DFT results

Yb₂CuGe₆ (ytterbium copper germanide) (space group Amm2, no. 38) | r²SCAN | nearest neighbours (Cu–Ge): 2.34 Å | nearest neighbours (Ge–Ge): 2.47 Å | nearest neighbours (Yb–Ge): 2.99 Å